According to GGA-PBEsol, the Na_Ge defect in Hf3Ge2 (space group P4/mbm) (1 of 12 replaced) has an average DOS within approximately ±0.4 eV of the Fermi level of 0.709 states/eV per atom.